Computed values

The reaction Si(nBu)(OH)3 → Si(nBu)(OH)2* + OH* (Si(nBu)(OH)3 = butyltrihydroxysilane) on bare Mo(110) (1.12 nm² cell, gas at 10 Pa) was studied in transition-state theory on optB88-vdW//r2SCAN+rVV10 (remark: r2SCAN+rVV10 missed its lab check on sticking probabilities; the product can fall back, so it assumes a further step that takes 1 s), where its log10 of the net rate per site in s⁻¹, ignoring competing reactions (150 °C) equals 4.3, its log10 of the net rate per site in s⁻¹, ignoring competing reactions (250 °C) equals 4.3, its log10 of the net rate per site in s⁻¹, ignoring competing reactions (350 °C) equals 2.8 and its log10 of the net rate per site in s⁻¹, ignoring competing reactions (450 °C) equals 0.3.

The reaction N-H* + Ru(cymene)(chd) → N-Ru(cymene)(chd·H)* (Ru(cymene)(chd) = (1,3-cyclohexadiene)(p-cymene)ruthenium) at a full inhibitor layer of acetylacetone (enol) (bound by Hacac + NH2* → C5H7O2* + NH3; 3.4 per nm²), less one molecule per cell, on amorphous Si3N4 with 4.3 NH2 and 4.3 NH per nm² (1.16 nm² cell, gas at 10 Pa) was studied in transition-state theory on r2SCAN+rVV10 (remark: not checked against measurements; a by-product's leaving isn't counted; a higher saddle may lie on the way; a spectator ligand has slipped on or left its metal; crowded by its periodic images; from a constrained structure, not a true saddle; its edge-sharing tetrahedra may be unusually reactive; one patch of a glass that a learned potential made; other bonds change too; the slab has a lower form; with estimated vibrations), where its log10 of the net rate per site in s⁻¹, ignoring competing reactions (150 °C) equals -47.7, its log10 of the net rate per site in s⁻¹, ignoring competing reactions (250 °C) equals -38.8 and its log10 of the net rate per site in s⁻¹, ignoring competing reactions (350 °C) equals -32.7.

The reaction Ru(tmm)(CO)3 → C7H5O3Ru* + H* (by C-H scission; Ru(tmm)(CO)3 = tricarbonyl(trimethylenemethane)ruthenium) at a full inhibitor layer of (dimethylamino)trimethylsilane (bound by SiMe3(NMe2) → SiC5H14N* + ½ H2; 1.8 per nm²) on bare Pt(111) (1.67 nm² cell, gas at 10 Pa) was studied in transition-state theory on r2SCAN+rVV10 (remark: not checked against measurements; other bonds change too; the inhibitors move aside, over an unknown barrier; with estimated vibrations), where its log10 of the net rate per site in s⁻¹, ignoring competing reactions (150 °C) equals -10.1, its log10 of the net rate per site in s⁻¹, ignoring competing reactions (250 °C) equals -8.6 and its log10 of the net rate per site in s⁻¹, ignoring competing reactions (350 °C) equals -7.5.

The reaction MoO2Br2 → MoO2Br2* (between the inhibitors) at a full inhibitor layer of aniline (bound by aniline → C6H6N* + ½ H2; 4.5 per nm²) on clean TiN(100) (supercell area 1.78 nm², p_gas = 10 Pa) was studied in transition-state theory on r2SCAN+rVV10 (remark: not checked against measurements; from a constrained structure, not a true saddle; its electronic state is in doubt; the top may be a constrained point on the way into the layer; with estimated vibrations), where its log10 of the net rate per site in s⁻¹, ignoring competing reactions (250 °C) equals -6.5, its log10 of the net rate per site in s⁻¹, ignoring competing reactions (400 °C) equals -5.3 and its log10 of the net rate per site in s⁻¹, ignoring competing reactions (550 °C) equals -4.5.

Within transition-state theory on optB88-vdW//r2SCAN+rVV10, the reaction HfCl4 → HfCl3* + Cl* at a full inhibitor layer of aniline (bound by aniline + OH* → C6H6N* + H2O; 3.8 per nm²), less one molecule per cell, on disordered RuO2 on Ru(0001) with an OH density of 3.8 nm⁻² (ruthenium native-oxide model) (supercell area 1.57 nm², p_gas = 10 Pa) (remark: not checked against measurements; an upper limit; its electronic state is in doubt; one patch of a glass that a learned potential made; with estimated vibrations) is found to have a log10 of the net rate per site in s⁻¹, ignoring competing reactions (150 °C) of 4.2, a log10 of the net rate per site in s⁻¹, ignoring competing reactions (250 °C) of 4.1 and a log10 of the net rate per site in s⁻¹, ignoring competing reactions (350 °C) of 4.1.

The reaction Hf(NMe2)4 → C8H23HfN4* + H* (by C-H scission; Hf(NMe2)4 = tetrakis(dimethylamido)hafnium) at a full inhibitor layer of butanoic acid (bound by nPrCOOH → C4H7O2* + ½ H2; 6.3 per nm²) on bare Ru(0001) surface (supercell area 1.57 nm², p_gas = 10 Pa) was studied in transition-state theory on rev-vdW-DF2//r2SCAN+rVV10 (remark: not checked against measurements; from a constrained structure, not a true saddle; the final products' energy is unknown; the inhibitors move aside, over an unknown barrier; with estimated vibrations), where its log10 of the net rate per site in s⁻¹, ignoring competing reactions (150 °C) equals -90.5, its log10 of the net rate per site in s⁻¹, ignoring competing reactions (250 °C) equals -74.5 and its log10 of the net rate per site in s⁻¹, ignoring competing reactions (350 °C) equals -63.6.

The reaction CoCp(CO)2 → Co(C5H5)(CO)* + CO (CoCp(CO)2 = dicarbonyl(cyclopentadienyl)cobalt) on amorphous Al2O3 with 7.2 OH per nm² (1.11 nm² cell, gas at 10 Pa) was studied in transition-state theory on r2SCAN+rVV10 (remark: this method missed its lab check on sticking probabilities; includes a surface proton's move; one patch of a glass that a learned potential made; the slab has a lower form; with estimated vibrations), where its log10 of the net rate per site in s⁻¹, ignoring competing reactions (150 °C) equals -8.9, its log10 of the net rate per site in s⁻¹, ignoring competing reactions (250 °C) equals -7.2, its log10 of the net rate per site in s⁻¹, ignoring competing reactions (350 °C) equals -6.1 and its log10 of the net rate per site in s⁻¹, ignoring competing reactions (450 °C) equals -5.2.

Within transition-state theory on rev-vdW-DF2//r2SCAN+rVV10, the reaction RuO4 → RuO4* (with its Ru=O added across a bond of the surface's Si, which opens) on dehydrated amorphous SiO2 with 1.4 free OH groups per nm² and strained, exposed Si atoms (supercell area 1.45 nm², p_gas = 10 Pa) (remark: this method missed its lab check on sticking probabilities; no saddle was found; one patch of a glass that a learned potential made; the product can fall back, so it assumes a further step that takes 1 s; the slab has a lower form) is found to have a log10 of the net rate per site in s⁻¹, ignoring competing reactions (150 °C) of -5.3, a log10 of the net rate per site in s⁻¹, ignoring competing reactions (250 °C) of -6.8, a log10 of the net rate per site in s⁻¹, ignoring competing reactions (350 °C) of -7.8 and a log10 of the net rate per site in s⁻¹, ignoring competing reactions (450 °C) of -8.5.

The reaction [C4H9S]* + Ta(NMe2)5 → NMe2* + [C4H9S]Ta(NMe2)4 (Ta(NMe2)5 = pentakis(dimethylamido)tantalum) at a full inhibitor layer of butanethiol (bound by BuSH → C4H9S* + ½ H2; 6.1 per nm²) on bare Cu(111) (1.48 nm² cell, gas at 10 Pa) was studied in transition-state theory on r2SCAN+rVV10 (remark: not checked against measurements; a surface atom is drawn up, over an unknown barrier; an inhibitor lifts off the surface, over an unknown barrier; from a constrained structure, not a true saddle; includes a rearrangement of the surface; the final products' energy is unknown; the top may be a constrained point on the way into the layer; with estimated vibrations), where its log10 of the net rate per site in s⁻¹, ignoring competing reactions (150 °C) equals -36.5, its log10 of the net rate per site in s⁻¹, ignoring competing reactions (250 °C) equals -29.9 and its log10 of the net rate per site in s⁻¹, ignoring competing reactions (350 °C) equals -25.3.

Within transition-state theory on HSE06-D3(BJ)//r2SCAN+rVV10, the reaction O-H* + MoCl5 → O-MoCl4* + HCl at a full inhibitor layer of bis(dimethylamino)dimethylsilane (bound by SiMe2(NMe2)2 + H* → SiC4H12N* + C2H7N; 1.4 per nm²), less one molecule per cell, on Cu native-oxide surrogate, Cu2O(100) with 5.6 bridging OH per square nanometer (supercell area 1.43 nm², p_gas = 10 Pa) (remark: not checked against measurements; its electronic state is in doubt; with estimated vibrations) is found to have a log10 of the net rate per site in s⁻¹, ignoring competing reactions (250 °C) of 4.1, a log10 of the net rate per site in s⁻¹, ignoring competing reactions (400 °C) of 4.1 and a log10 of the net rate per site in s⁻¹, ignoring competing reactions (550 °C) of 4.0.

The reaction O-[C4H12NSi]* + MoCl5 → O-MoCl4* + [C4H12NSi]Cl* at a full inhibitor layer of bis(dimethylamino)dimethylsilane (bound by SiMe2(NMe2)2 + H* → SiC4H12N* + C2H7N; 2.0 per nm²) on a-TiO2 slab with 4.1 surface OH per nm² (supercell area 1.46 nm², p_gas = 10 Pa) was studied in transition-state theory on r2SCAN+rVV10 (remark: not checked against measurements; one patch of a glass that a learned potential made; the adsorbed precursor is ionized, so this holds only at about one per cell; the product can fall back, so it assumes a further step that takes 1 s; with estimated vibrations), where its log10 of the net rate per site in s⁻¹, ignoring competing reactions (250 °C) equals -5.7, its log10 of the net rate per site in s⁻¹, ignoring competing reactions (400 °C) equals -7.6 and its log10 of the net rate per site in s⁻¹, ignoring competing reactions (550 °C) equals -8.8.

Within transition-state theory on ωB97M-V//r2SCAN+rVV10, the reaction [CH3S]* + HfCp(NMe2)3 → NMe2* + [CH3S]Hf(C5H5)(NMe2)2 (HfCp(NMe2)3 = (cyclopentadienyl)tris(dimethylamido)hafnium) at a full inhibitor layer of methanethiol (bound by MeSH + OH* → CH3S* + H2O; 3.3 per nm²) on a-HfO2 slab with 6.7 surface OH per nm² (supercell area 1.19 nm², p_gas = 10 Pa) (remark: not checked against measurements; from a constrained structure, not a true saddle; one patch of a glass that a learned potential made; the true top may be higher; with estimated vibrations) is found to have a log10 of the net rate per site in s⁻¹, ignoring competing reactions (150 °C) of -1.9, a log10 of the net rate per site in s⁻¹, ignoring competing reactions (250 °C) of -2.9 and a log10 of the net rate per site in s⁻¹, ignoring competing reactions (350 °C) of -3.6.

The reaction Ru(tmm)(CO)3 → Ru(tmm)(CO)2* + CO* (Ru(tmm)(CO)3 = tricarbonyl(trimethylenemethane)ruthenium) at a full inhibitor layer of acetylacetone (enol) (bound by Hacac → C5H7O2* + H*; 2.6 per nm²) on bare TiSi2 (C54) (001) (supercell area 1.57 nm², p_gas = 10 Pa) was studied in transition-state theory on optB88-vdW//r2SCAN+rVV10 (remark: not checked against measurements; a higher saddle may lie on the way; from a constrained structure, not a true saddle; other bonds change too; the inhibitors move aside, over an unknown barrier; the product can fall back, so it assumes a further step that takes 1 s; the slab has a lower form; with estimated vibrations), where its log10 of the net rate per site in s⁻¹, ignoring competing reactions (150 °C) equals -33.7, its log10 of the net rate per site in s⁻¹, ignoring competing reactions (250 °C) equals -30.2 and its log10 of the net rate per site in s⁻¹, ignoring competing reactions (350 °C) equals -27.8.

The reaction [C4H9S]* + Ru(EtCp)2 → EtCp* + [C4H9S]Ru(EtCp) (Ru(EtCp)2 = bis(ethylcyclopentadienyl)ruthenium) at a full inhibitor layer of butanethiol (bound by BuSH + OH* → C4H9S* + H2O; 5.7 per nm²), less one molecule per cell, on wz-CoO(0001) with 5.7 bridging OH nm⁻², as a model of the native oxide on cobalt (supercell area 1.40 nm², p_gas = 10 Pa) was studied in transition-state theory on rev-vdW-DF2//r2SCAN+rVV10 (remark: not checked against measurements; from a constrained structure, not a true saddle; its electronic state is in doubt; the final products' energy is unknown; this method nearly closes the oxide's gap; with estimated vibrations), where its log10 of the net rate per site in s⁻¹, ignoring competing reactions (150 °C) equals -71.4, its log10 of the net rate per site in s⁻¹, ignoring competing reactions (250 °C) equals -58.0 and its log10 of the net rate per site in s⁻¹, ignoring competing reactions (350 °C) equals -48.8.

The reaction O-H* + HfCl4 → O-HfCl3* + HCl at a full inhibitor layer of (dimethylamino)trimethylsilane (bound by SiMe3(NMe2) + H* → SiC3H9* + C2H7N; 3.0 per nm²), less one molecule per cell, on hydroxylated monoclinic ZrO2(-111), with 4.5 bridging OH per nm² (1.33 nm² cell, gas at 10 Pa) was studied in transition-state theory on r2SCAN+rVV10 (remark: not checked against measurements; with estimated vibrations), where its log10 of the net rate per site in s⁻¹, ignoring competing reactions (150 °C) equals 4.1, its log10 of the net rate per site in s⁻¹, ignoring competing reactions (250 °C) equals 4.1 and its log10 of the net rate per site in s⁻¹, ignoring competing reactions (350 °C) equals 4.1.

The reaction O-H* + MoO2Cl2 → O-MoO2Cl* + HCl at a full inhibitor layer of bis(dimethylamino)dimethylsilane (bound by SiMe2(NMe2)2 + H* → SiC4H12N* + C2H7N; 3.1 per nm²), less one molecule per cell, on a-Ta2O5 slab with 4.7 surface OH per nm² (supercell area 1.27 nm², p_gas = 10 Pa) was studied in transition-state theory on r2SCAN+rVV10 (remark: not checked against measurements; one patch of a glass that a learned potential made; the slab has a lower form; with estimated vibrations), where its log10 of the net rate per site in s⁻¹, ignoring competing reactions (250 °C) equals 0.9, its log10 of the net rate per site in s⁻¹, ignoring competing reactions (400 °C) equals 0.5 and its log10 of the net rate per site in s⁻¹, ignoring competing reactions (550 °C) equals 0.3.

Within transition-state theory on r2SCAN+rVV10, the reaction O-H* + HfCl4 → O-HfCl3* + HCl at a full inhibitor layer of acetic acid (bound by AcOH + OH* → C2H3O2* + H2O; 4.1 per nm²), less one molecule per cell, on amorphous MoO3 surface bearing 4.1 OH groups per square nanometer, a model of the native oxide on Mo metal (supercell area 1.46 nm², p_gas = 10 Pa) (remark: not checked against measurements; a structure isn't fully relaxed; from a constrained structure, not a true saddle; one patch of a glass that a learned potential made; the reference layer relaxed to a lower form; the true top may be higher; with estimated vibrations) is found to have a log10 of the net rate per site in s⁻¹, ignoring competing reactions (150 °C) of 4.2, a log10 of the net rate per site in s⁻¹, ignoring competing reactions (250 °C) of 4.1 and a log10 of the net rate per site in s⁻¹, ignoring competing reactions (350 °C) of 4.0.

The reaction O-H* + Hf(NO3)4 → O-Hf(NO3)3* + HNO3 on amorphous WO3 with 4.1 OH per nm² (a model of tungsten's native oxide) (1.46 nm² cell, gas at 10 Pa) was studied in transition-state theory on optB88-vdW//r2SCAN+rVV10 (remark: r2SCAN+rVV10 missed its lab check on sticking probabilities; a higher saddle may lie on the way; an upper limit; no saddle was found; one patch of a glass that a learned potential made; the path is probably at a poor site), where its log10 of the net rate per site in s⁻¹, ignoring competing reactions (150 °C) equals 4.1, its log10 of the net rate per site in s⁻¹, ignoring competing reactions (250 °C) equals 4.0, its log10 of the net rate per site in s⁻¹, ignoring competing reactions (350 °C) equals 4.0 and its log10 of the net rate per site in s⁻¹, ignoring competing reactions (450 °C) equals 4.0.

The reaction Mo(CO)6 → Mo(CO)6* (between the inhibitors) at a full inhibitor layer of 2,2,6,6-tetramethyl-3,5-heptanedione (enol) (bound by Hthd → C11H19O2* + ½ H2; 1.3 per nm²) on bare W(110) surface (supercell area 1.48 nm², p_gas = 10 Pa) was studied in transition-state theory on rev-vdW-DF2//r2SCAN+rVV10 (remark: not checked against measurements; from a constrained structure, not a true saddle; its electronic state is in doubt; the top may be a constrained point on the way into the layer; with estimated vibrations), where its log10 of the net rate per site in s⁻¹, ignoring competing reactions (150 °C) equals -13.2, its log10 of the net rate per site in s⁻¹, ignoring competing reactions (250 °C) equals -11.1 and its log10 of the net rate per site in s⁻¹, ignoring competing reactions (350 °C) equals -9.6.

Within transition-state theory on rev-vdW-DF2//r2SCAN+rVV10, the reaction Si-H* + Si2H6 → Si-SiH3* + SiH4 on H/Si(100)-(2×1) at one H per dimer atom (supercell area 1.18 nm², p_gas = 10 Pa) (remark: this method missed its lab check on sticking probabilities) is found to have a log10 of the net rate per site in s⁻¹, ignoring competing reactions (150 °C) of -20.5, a log10 of the net rate per site in s⁻¹, ignoring competing reactions (250 °C) of -16.4, a log10 of the net rate per site in s⁻¹, ignoring competing reactions (350 °C) of -13.5 and a log10 of the net rate per site in s⁻¹, ignoring competing reactions (450 °C) of -11.5.

Within transition-state theory on r2SCAN+rVV10, the reaction HfCl4 → HfCl3* + Cl* at a full inhibitor layer of aniline (bound by aniline → C6H6N* + H*; 2.7 per nm²), less one molecule per cell, on bare NiSi(010), in the setting Pnma, whose b is the shortest axis (1.13 nm² cell, gas at 10 Pa) (remark: not checked against measurements; other bonds change too; the product can fall back, so it assumes a further step that takes 1 s; the slab has a lower form; with estimated vibrations) is found to have a log10 of the net rate per site in s⁻¹, ignoring competing reactions (150 °C) of -1.6, a log10 of the net rate per site in s⁻¹, ignoring competing reactions (250 °C) of -2.4 and a log10 of the net rate per site in s⁻¹, ignoring competing reactions (350 °C) of -4.1.